Calculated properties

ωB97M-V/SMD//B3LYP-D4 predicts that the cleavage of the Ge–Ge bond in the Ge cluster model Ge(GeH$_{3}$)(OH)$_{2}$-GeH$_{3}$ by aqueous OH⁻ (3 extra explicit H2O, [etchant] = 1 M, associative pathway) (remark: this method missed its lab check) has a Gibbs energy of the reactant complex relative to the separated reactants (25 °C) of 15.1 kJ/mol, a Gibbs energy of the first transition state relative to the separated reactants (Ge-O forms and H transfer, 25 °C) of 39.8 kJ/mol, a Gibbs energy of the first intermediate relative to the separated reactants (adduct, 25 °C) of 28.3 kJ/mol, a Gibbs energy of the second transition state relative to the separated reactants (Ge-Ge breaks, 25 °C) of 58.4 kJ/mol, a Gibbs energy of the second intermediate relative to the separated reactants (with the bond broken and a new group on the center, 25 °C) of 45.0 kJ/mol and a Gibbs energy of the third transition state relative to the separated reactants (H transfer, 25 °C) of 74.5 kJ/mol.
ωB97M-V/SMD//B3LYP-D4 gives the aqueous cleavage of the Si-O bond of Si(OH)2-O in the ring Si(OH)2O(SiH2O)4 (a cluster model of SiO2) by water (extra explicit H2O: 3, medium: pure water, mechanism: associative) (remark: this method missed its lab check) a Gibbs energy of the reactant complex relative to the separated reactants (25 °C) of 7.4 kJ/mol, a Gibbs energy of the first transition state relative to the separated reactants (Si-O forms, 25 °C) of 50.1 kJ/mol, a Gibbs energy of the first intermediate relative to the separated reactants (adduct, 25 °C) of 48.4 kJ/mol, a Gibbs energy of the second intermediate relative to the separated reactants (adduct, 25 °C) of 80.3 kJ/mol, a Gibbs energy of the third intermediate relative to the separated reactants (adduct, 25 °C) of 71.8 kJ/mol and a Gibbs energy of the product complex relative to the separated reactants (25 °C) of 22.9 kJ/mol.
LC-ωPBE-D3(BJ)/SMD//B3LYP-D4 predicts that Si–C bond cleavage in the SiC or SiCO cluster model SiF$_{3}$-CH(SiH$_{3}$)$_{2}$ by OH⁻ in aqueous solution (3 extra explicit H2O, [etchant] = 1 M, associative pathway) (remark: this method missed its lab check) has a Gibbs energy of the reactant complex relative to the separated reactants (25 °C) of 34.5 kJ/mol, a Gibbs energy of the first intermediate relative to the separated reactants (adduct, 25 °C) of -61.3 kJ/mol, a Gibbs energy of the second transition state relative to the separated reactants (Si-C breaks, 25 °C) of 76.5 kJ/mol, a Gibbs energy of the second intermediate relative to the separated reactants (with the bond broken and a new group on the center, 25 °C) of 57.3 kJ/mol and a Gibbs energy of the product complex relative to the separated reactants (25 °C) of -137.5 kJ/mol.
r2SCAN-D4/SMD//B3LYP-D4 gives the cleavage of the Ge–H bond in the Ge(SiH$_{3}$)$_{2}$(OH)–H cluster model of SiGe by HF$_{2}$⁻ in aqueous solution (with 3 extra water molecules treated explicitly, 1 mol L⁻¹ etchant, direct pathway involving no adduct) (remark: this method missed its lab check) a Gibbs energy of the reactant complex relative to the separated reactants (25 °C) of 15.8 kJ/mol, a Gibbs energy of the transition state relative to the separated reactants (Ge-F forms, Ge-H breaks and H transfer, 25 °C) of 94.1 kJ/mol and a Gibbs energy of the product complex relative to the separated reactants (25 °C) of -9.1 kJ/mol.
ωB97M-V/C-PCM//B3LYP-D4 predicts that the Si-C bond-breaking step in wet etching of low-k SiCOH (modeled by the SiF$_{3}$-CH$_{3}$ cluster) by aqueous OH⁻ (1 further explicit water, etchant at 1 mol/L, associative path) (remark: this method missed its lab check; with so few waters the separated reactants lie too high, so the etchant seems too reactive) has a Gibbs energy of the reactant complex relative to the separated reactants (25 °C) of 30.7 kJ/mol, a Gibbs energy of the first transition state relative to the separated reactants (Si-O forms and H transfer, 25 °C) of 30.6 kJ/mol, a Gibbs energy of the intermediate relative to the separated reactants (adduct, 25 °C) of -94.3 kJ/mol, a Gibbs energy of the second transition state relative to the separated reactants (Si-O forms, Si-C breaks and H transfer, 25 °C) of 52.6 kJ/mol and a Gibbs energy of the product complex relative to the separated reactants (25 °C) of -198.5 kJ/mol.
ωB97M-V/C-PCM//B3LYP-D4 predicts that the aqueous cleavage of the Si-F bond of Si(OSiH3)3-F (a cluster model of fluorinated SiO2) by water (extra explicit H2O: 3, medium: pure water, mechanism: associative) (remark: this method missed its lab check) has a Gibbs energy of the reactant complex relative to the separated reactants (25 °C) of 26.6 kJ/mol, a Gibbs energy of the first transition state relative to the separated reactants (Si-O forms, 25 °C) of 48.1 kJ/mol, a Gibbs energy of the first intermediate relative to the separated reactants (adduct, 25 °C) of 47.8 kJ/mol, a Gibbs energy of the second transition state relative to the separated reactants (3 H transfers, 25 °C) of 69.8 kJ/mol, a Gibbs energy of the second intermediate relative to the separated reactants (adduct, 25 °C) of 54.1 kJ/mol and a Gibbs energy of the third intermediate relative to the separated reactants (adduct, 25 °C) of 72.1 kJ/mol.
DLPNO-CCSD(T)/CBS//B3LYP-D4 plus ωB97M-V/SMD solvation gives Ge–H bond cleavage in Ge(OH)$_{3}$-H by HF in aqueous solution (3 extra explicit H2O, [etchant] = 1 M, associative pathway) (remark: this method missed its lab check) a Gibbs energy of the reactant complex relative to the separated reactants (25 °C) of 25.5 kJ/mol, a Gibbs energy of the first transition state relative to the separated reactants (Ge-F forms and 2 H transfers, 25 °C) of 58.9 kJ/mol, a Gibbs energy of the intermediate relative to the separated reactants (adduct, 25 °C) of 60.3 kJ/mol, a Gibbs energy of the second transition state relative to the separated reactants (Ge-H breaks and H transfer, 25 °C) of 135.7 kJ/mol and a Gibbs energy of the product complex relative to the separated reactants (25 °C) of 6.8 kJ/mol.
LC-ωPBE-D3(BJ)/SMD//B3LYP-D4 predicts that the aqueous cleavage of the Si-O bond of Si(OH)3-OH by H3PO4 (3 further explicit waters, etchant at 1 mol/L, associative path) (remark: this method missed its lab check) has a Gibbs energy of the reactant complex relative to the separated reactants (25 °C) of 15.5 kJ/mol, a Gibbs energy of the first transition state relative to the separated reactants (Si-O forms, 25 °C) of 55.5 kJ/mol, a Gibbs energy of the first intermediate relative to the separated reactants (adduct, 25 °C) of 49.9 kJ/mol, a Gibbs energy of the second transition state relative to the separated reactants (H transfer, 25 °C) of 59.8 kJ/mol, a Gibbs energy of the second intermediate relative to the separated reactants (adduct, 25 °C) of 44.8 kJ/mol and a Gibbs energy of the third transition state relative to the separated reactants (Si-O breaks, 25 °C) of 49.3 kJ/mol.
DLPNO-CCSD(T)/CBS//B3LYP-D4 plus ωB97M-V/SMD solvation predicts that Si–O bond scission in Si(CH$_{3}$)(OH)$_{2}$–OH (low-k SiCOH cluster model) by HF together with H$_{3}$O⁺ in water (associative route in 1 M pre-associated etchant with 3 extra explicit solvent waters) (remark: this method missed its lab check) has a Gibbs energy of the reactant complex relative to the separated reactants (25 °C) of 25.4 kJ/mol, a Gibbs energy of the first transition state relative to the separated reactants (Si-F forms and 3 H transfers, 25 °C) of 73.6 kJ/mol, a Gibbs energy of the first intermediate relative to the separated reactants (adduct, 25 °C) of 20.5 kJ/mol, a Gibbs energy of the second intermediate relative to the separated reactants (adduct, 25 °C) of 20.1 kJ/mol and a Gibbs energy of the product complex relative to the separated reactants (25 °C) of -11.6 kJ/mol.
ωB97M-V/SMD//B3LYP-D4 gives the aqueous reaction SiF$_{3}$-OSi(NH$_{2}$)$_{3}$ + H2O (Si-O bond cleavage, silicon oxynitride cluster model) (extra explicit H2O: 3, medium: pure water, mechanism: associative) (remark: this method missed its lab check) a Gibbs energy of the reactant complex relative to the separated reactants (25 °C) of 20.8 kJ/mol, a Gibbs energy of the first transition state relative to the separated reactants (Si-O forms, 25 °C) of 21.6 kJ/mol, a Gibbs energy of the first intermediate relative to the separated reactants (adduct, 25 °C) of 9.1 kJ/mol, a Gibbs energy of the second transition state relative to the separated reactants (2 H transfers, 25 °C) of 15.4 kJ/mol, a Gibbs energy of the second intermediate relative to the separated reactants (adduct, 25 °C) of -29.7 kJ/mol and a Gibbs energy of the third transition state relative to the separated reactants (H transfer, 25 °C) of 26.9 kJ/mol.
r2SCAN-D4/SMD//B3LYP-D4 predicts that the aqueous oxidation of the Si-Si bond of Si(OSiH3)2(SiH3)-SiH3 (a cluster model of silicon under its native oxide) by H2O2 (stepwise oxidation mechanism, 3 additional explicit waters, etchant concentration 1 mol/L) (remark: this method missed its lab check) has a Gibbs energy of the reactant complex relative to the separated reactants (25 °C) of 29.3 kJ/mol, a Gibbs energy of the intermediate relative to the separated reactants (adduct, 25 °C) of 59.3 kJ/mol, a Gibbs energy of the second transition state relative to the separated reactants (Si-O forms, Si-Si breaks, O-O breaks and H transfer, 25 °C) of 53.9 kJ/mol and a Gibbs energy of the product complex relative to the separated reactants (25 °C) of -511.4 kJ/mol.
LC-ωPBE-D3(BJ)/SMD//B3LYP-D4 gives HF-induced splitting of SiH$_{3}$-SnH$_{3}$ (SiGeSn model cluster) at its Si–Sn bond under aqueous conditions (3 extra explicit H2O, [etchant] = 1 M, associative pathway) (remark: this method missed its lab check) a Gibbs energy of the reactant complex relative to the separated reactants (25 °C) of 29.6 kJ/mol, a Gibbs energy of the first transition state relative to the separated reactants (Si-F forms and 2 H transfers, 25 °C) of 74.3 kJ/mol, a Gibbs energy of the first intermediate relative to the separated reactants (adduct, 25 °C) of 76.9 kJ/mol, a Gibbs energy of the second intermediate relative to the separated reactants (with the bond broken and a new group on the center, 25 °C) of 83.0 kJ/mol, a Gibbs energy of the third transition state relative to the separated reactants (2 H transfers, 25 °C) of 81.4 kJ/mol and a Gibbs energy of the product complex relative to the separated reactants (25 °C) of -31.0 kJ/mol.
ωB97M-V/C-PCM//B3LYP-D4 gives the aqueous cleavage of the Si-Si bond of SiH3-SiH3 (a cluster model of silicon) by F⁻ with NH4⁺ (associative route in 1 M pre-associated etchant with 3 extra explicit solvent waters) (remark: this method missed its lab check) a Gibbs energy of the reactant complex relative to the separated reactants (25 °C) of 37.6 kJ/mol, a Gibbs energy of the first transition state relative to the separated reactants (Si-F forms, 25 °C) of 66.0 kJ/mol, a Gibbs energy of the first intermediate relative to the separated reactants (adduct, 25 °C) of 58.9 kJ/mol, a Gibbs energy of the second intermediate relative to the separated reactants (with the bond broken and a new group on the center, 25 °C) of 81.6 kJ/mol, a Gibbs energy of the third intermediate relative to the separated reactants (with the bond broken and a new group on the center, 25 °C) of 83.5 kJ/mol and a Gibbs energy of the fourth transition state relative to the separated reactants (H transfer, 25 °C) of 86.3 kJ/mol.
LC-ωPBE-D3(BJ)/SMD//B3LYP-D4 gives the aqueous cleavage of the Si-Si bond of SiH3-SiH3 (a cluster model of silicon) by OH⁻ with N(CH3)4⁺ (associative route in 1 M pre-associated etchant with 3 extra explicit solvent waters) (remark: this method missed its lab check) a Gibbs energy of the reactant complex relative to the separated reactants (25 °C) of 21.0 kJ/mol, a Gibbs energy of the first transition state relative to the separated reactants (Si-O forms, 25 °C) of 46.0 kJ/mol, a Gibbs energy of the first intermediate relative to the separated reactants (adduct, 25 °C) of 36.7 kJ/mol, a Gibbs energy of the second transition state relative to the separated reactants (Si-Si breaks, 25 °C) of 44.8 kJ/mol, a Gibbs energy of the second intermediate relative to the separated reactants (with the bond broken and a new group on the center, 25 °C) of 38.1 kJ/mol and a Gibbs energy of the third transition state relative to the separated reactants (H transfer, 25 °C) of 36.4 kJ/mol.
r2SCAN-D4/SMD//B3LYP-D4 gives the reaction in water of the OH⁻ anion with the silicon nitride model compound Si(NH$_{2}$)$_{3}$-NH$_{2}$ to break the Si–N bond (3 extra explicit H2O, [etchant] = 1 M, associative pathway) (remark: this method missed its lab check) a Gibbs energy of the reactant complex relative to the separated reactants (25 °C) of 25.1 kJ/mol, a Gibbs energy of the first transition state relative to the separated reactants (Si-O forms, 25 °C) of 66.9 kJ/mol, a Gibbs energy of the first intermediate relative to the separated reactants (adduct, 25 °C) of 38.9 kJ/mol, a Gibbs energy of the second transition state relative to the separated reactants (H transfer, 25 °C) of 34.6 kJ/mol, a Gibbs energy of the second intermediate relative to the separated reactants (adduct, 25 °C) of 22.2 kJ/mol and a Gibbs energy of the product complex relative to the separated reactants (25 °C) of -42.6 kJ/mol.
PBE0-D3(BJ)/SMD//B3LYP-D4 gives the aqueous cleavage of the Si-C bond of Si(OH)3-CH3 (a cluster model of a low-k organosilicate) by acid hydrolysis with H3O⁺ (3 further explicit waters, etchant at 1 mol/L, dissociative path) (remark: this method missed its lab check; probably too high, as the hydronium must stay beside the bond) a Gibbs energy of the reactant complex relative to the separated reactants (25 °C) of 19.1 kJ/mol, a Gibbs energy of the first transition state relative to the separated reactants (Si-C breaks and H transfer, 25 °C) of 168.1 kJ/mol, a Gibbs energy of the intermediate relative to the separated reactants (with the bond broken and nothing in its place, 25 °C) of 130.0 kJ/mol and a Gibbs energy of the product complex relative to the separated reactants (25 °C) of -42.6 kJ/mol.
LC-ωPBE-D3(BJ)/SMD//B3LYP-D4 gives the aqueous oxidation of the Ge-Si bond of GeH2(OH)-SiH3 (a cluster model of SiGe) by HO2⁻ (3 further explicit waters, etchant at 1 mol/L, multistep oxidation) (remark: this method missed its lab check) a Gibbs energy of the reactant complex relative to the separated reactants (25 °C) of 12.1 kJ/mol, a Gibbs energy of the first transition state relative to the separated reactants (Si-O forms and H transfer, 25 °C) of 30.8 kJ/mol, a Gibbs energy of the intermediate relative to the separated reactants (with the bond whole, 25 °C) of 16.4 kJ/mol, a Gibbs energy of the second transition state relative to the separated reactants (Ge-O forms, Ge-Si breaks and O-O breaks, 25 °C) of 59.0 kJ/mol and a Gibbs energy of the product complex relative to the separated reactants (25 °C) of -444.9 kJ/mol.
LC-ωPBE-D3(BJ)/SMD//B3LYP-D4 gives the aqueous cleavage of the Si-Si bond of SiH3-SiH3 (a cluster model of silicon) by water (helped by ethylenediamine) (3 extra explicit H2O, [etchant] = 1 M, associative pathway) (remark: this method missed its lab check) a Gibbs energy of the reactant complex relative to the separated reactants (25 °C) of 31.8 kJ/mol, a Gibbs energy of the first transition state relative to the separated reactants (Si-O forms and H transfer, 25 °C) of 68.9 kJ/mol, a Gibbs energy of the first intermediate relative to the separated reactants (adduct, 25 °C) of 67.5 kJ/mol, a Gibbs energy of the second transition state relative to the separated reactants (Si-Si breaks, 25 °C) of 76.4 kJ/mol, a Gibbs energy of the second intermediate relative to the separated reactants (with the bond broken and a new group on the center, 25 °C) of 64.8 kJ/mol and a Gibbs energy of the third intermediate relative to the separated reactants (with the bond broken and a new group on the center, 25 °C) of 66.0 kJ/mol.
ωB97M-V/SMD//B3LYP-D4 gives Sn-O bond breaking by F⁻(aq) in SnO$_{2}$ modeled as a Sn(OH)$_{3}$-OSn(OH)$_{3}$ cluster (6 additional explicit waters, etchant concentration 1 mol/L, via initial coordination of the entering group to the metal) (remark: this method missed its lab check; includes the metal's uptake of water; the metal may hold too few waters; forms with a further bridge, which can be much lower, were left out) a Gibbs energy of the reactant complex relative to the separated reactants (25 °C) of -116.8 kJ/mol, a Gibbs energy of the first transition state relative to the separated reactants (Sn-F forms and H transfer, 25 °C) of -72.3 kJ/mol, a Gibbs energy of the first intermediate relative to the separated reactants (with the bond whole and a new group other than water on the metal, 25 °C) of -143.1 kJ/mol, a Gibbs energy of the second transition state relative to the separated reactants (H transfer, 25 °C) of -68.7 kJ/mol, a Gibbs energy of the second intermediate relative to the separated reactants (with the bond whole and a new group other than water on the metal, 25 °C) of -75.5 kJ/mol and a Gibbs energy of the product complex relative to the separated reactants (25 °C) of -100.5 kJ/mol.
ωB97M-V/C-PCM//B3LYP-D4 predicts that Si-O bond breaking by acid hydrolysis (H$_{3}$O⁺, aqueous) in the Si(OH)$_{3}$-OSi(OH)$_{3}$ cluster model of SiO$_{2}$ (1 further explicit water, etchant at 1 mol/L, associative path) (remark: this method missed its lab check; with so few waters the separated reactants lie too high, so the etchant seems too reactive) has a Gibbs energy of the reactant complex relative to the separated reactants (25 °C) of 16.1 kJ/mol, a Gibbs energy of the intermediate relative to the separated reactants (adduct, 25 °C) of 64.7 kJ/mol, a Gibbs energy of the second transition state relative to the separated reactants (Si-O breaks and H transfer, 25 °C) of 73.3 kJ/mol and a Gibbs energy of the product complex relative to the separated reactants (25 °C) of 38.1 kJ/mol.
ωB97M-V/C-PCM//B3LYP-D4 gives the aqueous cleavage of the Si-N bond of Si(NH2)F2-NH2 (a cluster model of silicon nitride) by H3PO4 (3 further explicit waters, etchant at 1 mol/L, associative path) (remark: this method missed its lab check) a Gibbs energy of the reactant complex relative to the separated reactants (25 °C) of 20.9 kJ/mol, a Gibbs energy of the first transition state relative to the separated reactants (Si-O forms and H transfer, 25 °C) of 26.9 kJ/mol, a Gibbs energy of the first intermediate relative to the separated reactants (adduct, 25 °C) of 29.4 kJ/mol, a Gibbs energy of the second intermediate relative to the separated reactants (adduct, 25 °C) of -32.7 kJ/mol, a Gibbs energy of the third intermediate relative to the separated reactants (adduct, 25 °C) of -36.6 kJ/mol and a Gibbs energy of the third transition state relative to the separated reactants (H transfer, 25 °C) of -10.0 kJ/mol.
PBE0-D3(BJ)/SMD//B3LYP-D4 predicts that H$_{3}$PO$_{4}$-induced splitting of GeCl(OH)$_{2}$-OGeH$_{3}$ (GeO$_{2}$ model cluster) at its Ge–O bond under aqueous conditions (3 extra explicit H2O, [etchant] = 1 M, associative pathway) (remark: this method missed its lab check) has a Gibbs energy of the reactant complex relative to the separated reactants (25 °C) of 6.8 kJ/mol, a Gibbs energy of the first transition state relative to the separated reactants (Ge-O forms, 25 °C) of 22.3 kJ/mol, a Gibbs energy of the first intermediate relative to the separated reactants (adduct, 25 °C) of 5.7 kJ/mol, a Gibbs energy of the second transition state relative to the separated reactants (H transfer, 25 °C) of 18.0 kJ/mol, a Gibbs energy of the second intermediate relative to the separated reactants (adduct, 25 °C) of 18.2 kJ/mol and a Gibbs energy of the product complex relative to the separated reactants (25 °C) of 30.5 kJ/mol.
LC-ωPBE-D3(BJ)/SMD//B3LYP-D4 predicts that the aqueous cleavage of the Zn-O bond of Zn(OH)(H2O)2-OZn(OH)(H2O)2 (a cluster model of an oxide of In, Ga, Zn or Sn, such as IGZO or ITO) by acid hydrolysis with H3O⁺ (3 more waters included explicitly, 1 mol dm⁻³ etchant, proceeds by hydrolysis) (remark: this method missed its lab check; a structure keeps a stray imaginary mode; includes the metal's uptake of water; the metal may hold too few waters; forms with a further bridge, which can be much lower, were left out) has a Gibbs energy of the reactant complex relative to the separated reactants (25 °C) of -43.9 kJ/mol.
r2SCAN-D4/SMD//B3LYP-D4 gives the breaking of the Si-O bond by H2O attack on Si(CH$_{3}$)$_{2}$(OH)-OSiH$_{3}$ (a molecular model of low-k organosilicate) in aqueous media (extra explicit H2O: 3, medium: pure water, mechanism: associative) (remark: this method missed its lab check) a Gibbs energy of the reactant complex relative to the separated reactants (25 °C) of 13.0 kJ/mol, a Gibbs energy of the intermediate relative to the separated reactants (adduct, 25 °C) of 114.7 kJ/mol and a Gibbs energy of the product complex relative to the separated reactants (25 °C) of 22.4 kJ/mol.
ωB97M-V/C-PCM//B3LYP-D4 predicts that the aqueous cleavage of the Ge-Si bond of Ge(OSiH3)(SiH3)2-SiH3 (a cluster model of SiGe under its native oxide) by water (+3 explicit H2O, pure H2O, direct, no adduct) (remark: this method missed its lab check) has a Gibbs energy of the reactant complex relative to the separated reactants (25 °C) of 27.9 kJ/mol, a Gibbs energy of the transition state relative to the separated reactants (Ge-O forms, Ge-Si breaks and H transfer, 25 °C) of 171.8 kJ/mol and a Gibbs energy of the product complex relative to the separated reactants (25 °C) of 7.5 kJ/mol.
r2SCAN-D4/SMD//B3LYP-D4 gives Si–N bond cleavage by HF together with H$_{3}$O⁺ in the silicon nitride cluster model Si(OH)$_{3}$-N(SiH$_{3}$)$_{2}$ in aqueous solution (associative route in 1 M pre-associated etchant with 3 extra explicit solvent waters) (remark: this method missed its lab check) a Gibbs energy of the reactant complex relative to the separated reactants (25 °C) of 22.0 kJ/mol, a Gibbs energy of the first transition state relative to the separated reactants (Si-F forms and 2 H transfers, 25 °C) of 56.9 kJ/mol, a Gibbs energy of the intermediate relative to the separated reactants (adduct, 25 °C) of 7.8 kJ/mol, a Gibbs energy of the second transition state relative to the separated reactants (Si-N breaks, 25 °C) of 16.2 kJ/mol and a Gibbs energy of the product complex relative to the separated reactants (25 °C) of -29.0 kJ/mol.
LC-ωPBE-D3(BJ)/SMD//B3LYP-D4 predicts that the aqueous cleavage of the Si-Si bond of SiH3-SiH3 (a cluster model of silicon) by HF (3 further explicit waters, etchant at 1 mol/L, associative path) (remark: this method missed its lab check) has a Gibbs energy of the reactant complex relative to the separated reactants (25 °C) of 28.4 kJ/mol, a Gibbs energy of the intermediate relative to the separated reactants (adduct, 25 °C) of 87.1 kJ/mol, a Gibbs energy of the second transition state relative to the separated reactants (Si-Si breaks and 2 H transfers, 25 °C) of 120.4 kJ/mol and a Gibbs energy of the product complex relative to the separated reactants (25 °C) of -50.8 kJ/mol.
DLPNO-CCSD(T)/CBS//B3LYP-D4 plus ωB97M-V/SMD solvation predicts that the H$_{3}$PO$_{4}$-promoted aqueous-phase hydrolysis of the Si-O linkage in the Si(OH)F$_{2}$-OSiH$_{3}$ cluster representing SiO$_{2}$ (3 extra explicit H2O, [etchant] = 1 M, associative pathway) (remark: this method missed its lab check) has a Gibbs energy of the reactant complex relative to the separated reactants (25 °C) of 17.7 kJ/mol, a Gibbs energy of the first transition state relative to the separated reactants (Si-O forms, 25 °C) of 47.5 kJ/mol, a Gibbs energy of the first intermediate relative to the separated reactants (adduct, 25 °C) of 42.6 kJ/mol, a Gibbs energy of the second transition state relative to the separated reactants (H transfer, 25 °C) of 54.9 kJ/mol, a Gibbs energy of the second intermediate relative to the separated reactants (adduct, 25 °C) of 51.7 kJ/mol and a Gibbs energy of the third intermediate relative to the separated reactants (adduct, 25 °C) of 50.5 kJ/mol.
r2SCAN-D4/SMD//B3LYP-D4 gives the reaction of H$_{3}$O⁺(aq) with the low-k SiOCH model cluster SiF$_{3}$-CH$_{3}$ that hydrolyzes the Si–C bond (1 further explicit water, etchant at 1 mol/L, associative path) (remark: this method missed its lab check; with so few waters the separated reactants lie too high, so the etchant seems too reactive) a Gibbs energy of the reactant complex relative to the separated reactants (25 °C) of 34.3 kJ/mol, a Gibbs energy of the intermediate relative to the separated reactants (adduct, 25 °C) of 83.1 kJ/mol and a Gibbs energy of the second transition state relative to the separated reactants (Si-O forms, Si-C breaks and H transfer, 25 °C) of 190.5 kJ/mol.
ωB97M-V/SMD//B3LYP-D4 predicts that the attack of F⁻(aq) that cleaves the Al–O linkage in Al(OH)$_{2}$(H$_{2}$O)–OSi(OH)$_{3}$ (a molecular model of aluminum silicate) (3 additional explicit waters, etchant concentration 1 mol/L, via initial coordination of the entering group to the metal) (remark: this method missed its lab check; includes the metal's uptake of water; the metal may hold too few waters; forms with a further bridge, which can be much lower, were left out) has a Gibbs energy of the reactant complex relative to the separated reactants (25 °C) of -14.0 kJ/mol, a Gibbs energy of the first transition state relative to the separated reactants (Al-F forms, 25 °C) of 17.3 kJ/mol, a Gibbs energy of the first intermediate relative to the separated reactants (with the bond whole and a new group other than water on the metal, 25 °C) of -52.3 kJ/mol, a Gibbs energy of the second transition state relative to the separated reactants (2 H transfers, 25 °C) of 15.3 kJ/mol, a Gibbs energy of the second intermediate relative to the separated reactants (with the bond whole and a new group other than water on the metal, 25 °C) of -7.9 kJ/mol and a Gibbs energy of the product complex relative to the separated reactants (25 °C) of -31.1 kJ/mol.
ωB97M-V/C-PCM//B3LYP-D4 gives the aqueous cleavage of the Si-N bond of Si(OH)2F-NHSiH3 (a cluster model of silicon nitride) by HF2⁻ (3 further explicit waters, etchant at 1 mol/L, associative path) (remark: this method missed its lab check) a Gibbs energy of the reactant complex relative to the separated reactants (25 °C) of 8.5 kJ/mol, a Gibbs energy of the first transition state relative to the separated reactants (Si-F forms and H transfer, 25 °C) of 37.3 kJ/mol, a Gibbs energy of the first intermediate relative to the separated reactants (adduct, 25 °C) of 4.8 kJ/mol, a Gibbs energy of the second transition state relative to the separated reactants (2 H transfers, 25 °C) of 31.1 kJ/mol, a Gibbs energy of the second intermediate relative to the separated reactants (adduct, 25 °C) of 0.1 kJ/mol and a Gibbs energy of the third transition state relative to the separated reactants (Si-N breaks, 25 °C) of -1.3 kJ/mol.
r2SCAN-D4/SMD//B3LYP-D4 gives the aqueous cleavage of the Si-Si bond of SiH(NH2)2-SiH3 (a cluster model of silicon-rich nitride) by HF2⁻ (3 further explicit waters, etchant at 1 mol/L, associative path) (remark: this method missed its lab check) a Gibbs energy of the reactant complex relative to the separated reactants (25 °C) of 23.3 kJ/mol, a Gibbs energy of the first intermediate relative to the separated reactants (adduct, 25 °C) of -35.5 kJ/mol, a Gibbs energy of the second transition state relative to the separated reactants (Si-F forms, 25 °C) of 20.3 kJ/mol, a Gibbs energy of the second intermediate relative to the separated reactants (adduct, 25 °C) of -13.4 kJ/mol, a Gibbs energy of the third transition state relative to the separated reactants (Si-Si breaks, 25 °C) of 14.3 kJ/mol and a Gibbs energy of the third intermediate relative to the separated reactants (with the bond broken and a new group on the center, 25 °C) of -29.9 kJ/mol.